DFT results

Within LDA, simple cubic antimony (pressure: 0.5 GPa) is found to have an average DOS within approximately ±0.2 eV of the Fermi level of 0.504 states/eV per atom and a mean Fermi speed of 15.64 10⁵ m/s. PdPtNi (P3m1) was studied in PBEsol, where its average DOS within approximately ±0.2 eV of the Fermi level equals 1.556 states/eV per atom, its mean Fermi speed equals 3.046 10⁵ m/s, its spin polarization near the Fermi level equals -58.54 %, its largest atomic spin magnetic moment equals 0.853 Bohr magnetons, its direction-averaged Drude plasma frequency equals 6.779 eV and its basal-plane Drude plasma energy ħω_p equals 7.077 eV. Mo$_{6}$GaAs (Pm$\bar{3}$) (at the lattice parameters of Mo$_{6}$GaSb) was studied in WC, where its average DOS within approximately ±0.2 eV of the Fermi level equals 0.511 states/eV per atom. Within rev-vdW-DF2, WReS$_{2}$Se$_{2}$ (P$\bar{6}$m2) (biaxially strained by -1.6% in the (11$\bar{2}$0) plane) is found to have an average DOS within approximately ±0.2 eV of the Fermi level of 0.359 states/eV per atom. Ni$_{3}$SnBi (P$\bar{6}$m2) was studied in AM05, where its average DOS within approximately ±0.2 eV of the Fermi level equals 0.617 states/eV per atom. Si3C2 (Imm2) (at 15 GPa) was studied in GFN1-xTB (tight binding), where its average DOS within approximately ±0.2 eV of the Fermi level equals 0.251 states/eV per atom. Within LDA, Ti2TaNbN4 (R3m) (-0.8% biaxial strain in the (0001) plane) is found to have an average DOS within approximately ±0.2 eV of the Fermi level of 0.426 states/eV per atom. Hg$_{2}$Au$_{2}$O$_{5}$ (P$\bar{3}$m1) was studied in PBEsol, where its average DOS within approximately ±0.2 eV of the Fermi level equals 0.429 states/eV per atom.